{"compound": "Rb3Am(PO4)2", "space_group": "No. 164", "method": "r2SCAN", "magnitude of ms(Am) with SOC [Bohr magnetons]": 5.25}
{"compound": "YZrAs2", "space_group": "No. 123", "method": "r2SCAN", "Y 4d orbital occupancy per atom": 2.1, "Zr 4d orbital occupancy per atom": 2.9, "occupied Zr 4d band center relative to the Fermi level [eV]": -3.11, "As 4s orbital occupancy per atom": 1.5, "occupied As 4s band center relative to the Fermi level [eV]": -11.49, "As 4p orbital occupancy per atom": 3.9}